Computed values

LAK with a full core hole on r2SCAN geometries gives an O atom (neighbours Ga at 1.84 Å (which has 4 O), Ga at 1.84 Å (4 O), Ga at 1.96 Å (5 O); 2.37 Å from the defect) at an O vacancy (charge +2; the missing O was bonded to 3 Ga; nearest metals Ga at 2.1 Å, Ga at 2.3 Å, Ga at 2.7 Å, Ga at 2.7 Å and Ga at 3.8 Å) in amorphous In-Ga mixed oxide with a molar In-to-Ga ratio of 1:5 (1 eV broadening, energy scale calibrated to ZnO's measured peak) (remark: such values missed their lab check; a learned potential made the glass) an O K-edge absorption threshold (taken at a cross-section of 0.25 Mb) of 532.49 eV, a center of mass of the O K-edge XAS spectrum between 528 and 548 eV of 539.16 eV, a position of the 1st of 2 absorption peaks at the O K edge of 535.3 eV and an energy of the 2nd of 2 peaks in the O K-edge XANES of 541.4 eV.
r2SCAN with a full core hole predicts that an O atom (neighbours Zn at 1.96 Å (which has 4 O), In at 2.17 Å (6 O), In at 2.20 Å (6 O), In at 2.22 Å (6 O)) in amorphous In-Ga-Zn oxide (In:Ga:Zn = 2:1:3) (defect-free, quenched sample 1, 1 eV broadening, energy scale calibrated to ZnO's measured peak) (remark: such values missed their lab check; a learned potential made the glass) has an O K-edge absorption threshold (taken at a cross-section of 0.25 Mb) of 531.95 eV, a center of mass of the O K-edge XAS spectrum between 528 and 548 eV of 538.28 eV, a position of the 1st of 3 absorption peaks at the O K edge of 533.8 eV, an energy of the 2nd of 3 peaks in the O K-edge XANES of 539.2 eV and an O K-edge absorption peak energy (3rd of 3 peaks) of 546.0 eV.
r2SCAN with half a core hole gives an O atom (neighbours Ga at 1.98 Å (which has 5 O), In at 2.08 Å (5 O), In at 2.16 Å (6 O)) in amorphous In-Ga mixed oxide with a molar In-to-Ga ratio of 2:1 (defect-free, quenched sample 4, 1 eV broadening, energy scale calibrated to ZnO's measured peak) (remark: such values missed their lab check; a learned potential made the glass) an O K-edge absorption threshold (taken at a cross-section of 0.25 Mb) of 531.64 eV, a center of mass of the O K-edge XAS spectrum between 528 and 548 eV of 538.61 eV, a position of the 1st of 2 absorption peaks at the O K edge of 534.2 eV and an energy of the 2nd of 2 peaks in the O K-edge XANES of 539.3 eV.
LAK with a full core hole on r2SCAN geometries predicts that an O atom (neighbours Zn at 1.99 Å (which has 4 O), In at 2.09 Å (5 O), In at 2.14 Å (5 O), In at 2.21 Å (6 O)) in amorphous In-Zn oxide (In:Zn = 2:1) (defect-free, quenched sample 6, 1 eV broadening, energy scale calibrated to ZnO's measured peak) (remark: such values missed their lab check; a learned potential made the glass) has an O K-edge absorption threshold (taken at a cross-section of 0.25 Mb) of 531.76 eV, a center of mass of the O K-edge XAS spectrum between 528 and 548 eV of 538.44 eV, a position of the 1st of 3 absorption peaks at the O K edge of 534.4 eV, an energy of the 2nd of 3 peaks in the O K-edge XANES of 536.1 eV and an O K-edge absorption peak energy (3rd of 3 peaks) of 539.2 eV.
LAK with a full core hole on r2SCAN geometries gives an O atom (neighbours In at 2.08 Å (which has 5 O), In at 2.11 Å (4 O), In at 2.15 Å (5 O); 2.4 Å from the defect) at an O vacancy (charge 0; the missing O was bonded to 4 In; nearest metals In at 1.7 Å, In at 2.1 Å, In at 2.2 Å, In at 2.4 Å and Ga at 3.4 Å) in amorphous In-Ga-Zn oxide (In:Ga:Zn = 3:1:2) (1 eV broadening, energy scale calibrated to ZnO's measured peak) (remark: such values missed their lab check; a learned potential made the glass; includes a lasting rearrangement of the glass) an O K-edge absorption threshold (taken at a cross-section of 0.25 Mb) of 530.61 eV, a center of mass of the O K-edge XAS spectrum between 528 and 548 eV of 538.17 eV, a position of the 1st of 4 absorption peaks at the O K edge of 532.8 eV, an energy of the 2nd of 4 peaks in the O K-edge XANES of 534.5 eV, an O K-edge absorption peak energy (3rd of 4 peaks) of 537.7 eV and a location of the 4th of 4 maxima in the O K-edge absorption cross-section of 544.2 eV.
r2SCAN with half a core hole predicts that an O atom (neighbours In at 2.07 Å (which has 6 O), In at 2.07 Å (5 O), In at 2.11 Å (6 O)) in amorphous In-Zn mixed oxide with a molar In-to-Zn ratio of 5:1 (defect-free, quenched sample 1, 1 eV broadening, energy scale calibrated to ZnO's measured peak) (remark: such values missed their lab check; a learned potential made the glass) has an O K-edge absorption threshold (taken at a cross-section of 0.25 Mb) of 530.88 eV, a center of mass of the O K-edge XAS spectrum between 528 and 548 eV of 538.54 eV, a position of the 1st of 4 absorption peaks at the O K edge of 532.8 eV, an energy of the 2nd of 4 peaks in the O K-edge XANES of 538.7 eV, an O K-edge absorption peak energy (3rd of 4 peaks) of 542.5 eV and a location of the 4th of 4 maxima in the O K-edge absorption cross-section of 547.5 eV.
r2SCAN with a full core hole predicts that an O atom (neighbours Ga at 1.82 Å (which has 4 O), Ga at 1.85 Å (4 O), Zn at 2.02 Å (5 O)) in a-InGaZnO (In:Ga:Zn = 1:4:1) (defect-free, quenched sample 6, 1 eV broadening, energy scale calibrated to ZnO's measured peak) (remark: such values missed their lab check; a learned potential made the glass) has an O K-edge absorption threshold (taken at a cross-section of 0.25 Mb) of 532.57 eV, a center of mass of the O K-edge XAS spectrum between 528 and 548 eV of 538.99 eV, a position of the 1st of 2 absorption peaks at the O K edge of 534.5 eV and an energy of the 2nd of 2 peaks in the O K-edge XANES of 538.0 eV.
LAK with a full core hole on r2SCAN geometries gives an O atom (neighbours Ga at 1.77 Å (which has 4 O), Ga at 1.79 Å (4 O); 2.46 Å from the defect) at an O vacancy (charge 0; the missing O was bonded to 1 In, 2 Ga and 1 Zn; nearest metals Ga at 1.6 Å, In at 2.1 Å, Ga at 2.2 Å, Zn at 2.5 Å and Ga at 2.9 Å) in a-InGaZnO4 (low density, 4.75 g/cc) (1 eV broadening, energy scale calibrated to ZnO's measured peak) (remark: such values missed their lab check; a learned potential made the glass) an O K-edge absorption threshold (taken at a cross-section of 0.25 Mb) of 531.18 eV, a center of mass of the O K-edge XAS spectrum between 528 and 548 eV of 538.42 eV, a position of the 1st of 4 absorption peaks at the O K edge of 534.9 eV, an energy of the 2nd of 4 peaks in the O K-edge XANES of 539.1 eV, an O K-edge absorption peak energy (3rd of 4 peaks) of 541.9 eV and a location of the 4th of 4 maxima in the O K-edge absorption cross-section of 544.9 eV.
LAK with a full core hole on r2SCAN geometries predicts that an O atom (of a hydroxyl; neighbours In at 2.10 Å (which has 6 O), In at 2.27 Å (6 O), In at 2.48 Å (7 O); H at 0.973 Å; 0.97 Å from the defect) at interstitial H (charge +1; as a hydroxyl; nearest metals In at 2.4 Å, In at 2.4 Å, In at 2.5 Å, In at 2.7 Å and In at 3.5 Å) in amorphous In2O3 (1 eV broadening, energy scale calibrated to ZnO's measured peak) (remark: such values missed their lab check; a learned potential made the glass; the structure isn't a minimum in HSE06) has an O K-edge absorption threshold (taken at a cross-section of 0.25 Mb) of 533.66 eV, a center of mass of the O K-edge XAS spectrum between 528 and 548 eV of 538.99 eV, a position of the 1st of 2 absorption peaks at the O K edge of 535.8 eV and an energy of the 2nd of 2 peaks in the O K-edge XANES of 539.8 eV.
r2SCAN with a full core hole gives an O atom (neighbours Ga at 1.87 Å (which has 5 O), Ga at 1.88 Å (3 O), In at 2.08 Å (5 O); 2.57 Å from the defect) at an O vacancy (charge 0; the missing O was bonded to 1 In and 2 Ga; nearest metals Ga at 1.6 Å, Ga at 1.6 Å, In at 2.9 Å, Ga at 3.1 Å and Zn at 3.1 Å) in a-InGaZnO (In:Ga:Zn = 1:2:1) (1 eV broadening, energy scale calibrated to ZnO's measured peak) (remark: such values missed their lab check; a learned potential made the glass) an O K-edge absorption threshold (taken at a cross-section of 0.25 Mb) of 532.18 eV, a center of mass of the O K-edge XAS spectrum between 528 and 548 eV of 538.53 eV, a position of the 1st of 3 absorption peaks at the O K edge of 535.2 eV, an energy of the 2nd of 3 peaks in the O K-edge XANES of 538.0 eV and an O K-edge absorption peak energy (3rd of 3 peaks) of 545.7 eV.
r2SCAN with a full core hole gives an O atom (neighbours In at 2.12 Å (which has 5 O), In at 2.12 Å (6 O), Ga at 2.13 Å (5 O), In at 2.20 Å (6 O)) in amorphous In-Ga mixed oxide with a molar In-to-Ga ratio of 1:2 (defect-free, quenched sample 5, 1 eV broadening, energy scale calibrated to ZnO's measured peak) (remark: such values missed their lab check; a learned potential made the glass) an O K-edge absorption threshold (taken at a cross-section of 0.25 Mb) of 531.61 eV, a center of mass of the O K-edge XAS spectrum between 528 and 548 eV of 538.55 eV, a position of the 1st of 4 absorption peaks at the O K edge of 533.0 eV, an energy of the 2nd of 4 peaks in the O K-edge XANES of 535.8 eV, an O K-edge absorption peak energy (3rd of 4 peaks) of 537.8 eV and a location of the 4th of 4 maxima in the O K-edge absorption cross-section of 540.5 eV.
r2SCAN with half a core hole predicts that an O atom (neighbours Ga at 1.89 Å (which has 4 O), Zn at 1.96 Å (4 O), Zn at 2.08 Å (5 O), Zn at 2.23 Å (4 O)) in amorphous Ga-Zn mixed oxide with a molar Ga-to-Zn ratio of 1:5 (defect-free, quenched sample 3, 1 eV broadening, energy scale calibrated to ZnO's measured peak) (remark: such values missed their lab check; a learned potential made the glass) has an O K-edge absorption threshold (taken at a cross-section of 0.25 Mb) of 532.38 eV, a center of mass of the O K-edge XAS spectrum between 528 and 548 eV of 538.61 eV, a position of the 1st of 4 absorption peaks at the O K edge of 535.5 eV, an energy of the 2nd of 4 peaks in the O K-edge XANES of 536.8 eV, an O K-edge absorption peak energy (3rd of 4 peaks) of 541.7 eV and a location of the 4th of 4 maxima in the O K-edge absorption cross-section of 544.8 eV.
r2SCAN with half a core hole gives an O atom (of a hydroxyl; neighbours Ga at 1.88 Å (which has 4 O), Ga at 1.96 Å (4 O); H at 0.991 Å; 0.99 Å from the defect) at interstitial H (charge +1; as a hydroxyl; nearest metals Ga at 2.4 Å, Ga at 2.4 Å, In at 2.9 Å, In at 3.1 Å and Ga at 3.1 Å) in a-InGaZnO (In:Ga:Zn = 2:2:1) (1 eV broadening, energy scale calibrated to ZnO's measured peak) (remark: such values missed their lab check; a learned potential made the glass) an O K-edge absorption threshold (taken at a cross-section of 0.25 Mb) of 534.45 eV, a center of mass of the O K-edge XAS spectrum between 528 and 548 eV of 540.59 eV, a position of the 1st of 2 absorption peaks at the O K edge of 535.7 eV and an energy of the 2nd of 2 peaks in the O K-edge XANES of 540.2 eV.
r2SCAN with a full core hole gives an O atom (of a hydroxyl; neighbours Ga at 1.96 Å (which has 5 O), Ga at 2.09 Å (5 O), In at 2.19 Å (6 O); H at 0.989 Å; 0.99 Å from the defect) at interstitial H (charge +1; as a hydroxyl; nearest metals Ga at 2.6 Å, Ga at 2.6 Å, In at 2.7 Å, Zn at 2.8 Å and Ga at 2.8 Å) in a-InGaZnO (In:Ga:Zn = 2:3:1) (1 eV broadening, energy scale calibrated to ZnO's measured peak) (remark: such values missed their lab check; a learned potential made the glass; includes a lasting rearrangement of the glass) an O K-edge absorption threshold (taken at a cross-section of 0.25 Mb) of 533.98 eV, a center of mass of the O K-edge XAS spectrum between 528 and 548 eV of 540.13 eV, a position of the 1st of 3 absorption peaks at the O K edge of 535.5 eV, an energy of the 2nd of 3 peaks in the O K-edge XANES of 537.8 eV and an O K-edge absorption peak energy (3rd of 3 peaks) of 541.4 eV.
r2SCAN with half a core hole gives an O atom (neighbours Zn at 1.96 Å (which has 4 O), In at 2.13 Å (5 O), In at 2.20 Å (6 O), Zn at 2.23 Å (5 O)) in amorphous In-Zn mixed oxide with a molar In-to-Zn ratio of 1:5 (defect-free, quenched sample 5, 1 eV broadening, energy scale calibrated to ZnO's measured peak) (remark: such values missed their lab check; a learned potential made the glass) an O K-edge absorption threshold (taken at a cross-section of 0.25 Mb) of 531.09 eV, a center of mass of the O K-edge XAS spectrum between 528 and 548 eV of 538.38 eV, a position of the 1st of 5 absorption peaks at the O K edge of 532.8 eV, an energy of the 2nd of 5 peaks in the O K-edge XANES of 535.5 eV, an O K-edge absorption peak energy (3rd of 5 peaks) of 538.4 eV and a location of the 4th of 5 maxima in the O K-edge absorption cross-section of 540.3 eV.
r2SCAN with a full core hole gives a hydroxyl's O at interstitial H (charge +1) in amorphous In-Zn mixed oxide with a molar In-to-Zn ratio of 1:2 (remark: such values missed their lab check; a learned potential made the glass; some sites aren't minima in HSE06; some sites include a lasting rearrangement of the glass) an O K-edge absorption onset averaged over the 9 sites bonded to 1 In and 2 Zn (0.25 Mb threshold, 1 eV broadening, calibrated to the measured ZnO peak) of 533.37 eV, a site-averaged O K-edge XANES onset energy (6 sites with 3 Zn nearest neighbors, 0.25 Mb cross-section criterion, 1 eV broadening, energy scale aligned with the measured ZnO peak) of 533.61 eV, a centroid of the O K-edge X-ray absorption spectrum between 528 and 548 eV, broadened by 1 eV, aligned to the experimental peak of ZnO and averaged over 27 sites of 539.46 eV, a lowest of 27 site-resolved oxygen K-edge absorption centroids (taken from 528 to 548 eV, spectra broadened by 1 eV and calibrated to the experimental ZnO peak) of 539.08 eV, an O K-edge absorption centroid (528–548 eV, 1 eV broadening, calibrated to the measured ZnO peak, maximum over 27 sites) of 539.97 eV and an O K-edge centroid scatter (1σ, 27 sites) of 0.26 eV.